crystal & system & theory & remark & H_rel (298 K, separated reactants as zero) [kJ/mol] \\
\hline
reactant adduct in the vapor-phase ligand-exchange step NiCl2 + SiH2Cl2 → NiHCl + SiHCl3 & triplet & r²SCAN-D4//ωB97X-D3(BJ) & not checked against measurements & -38.4 \\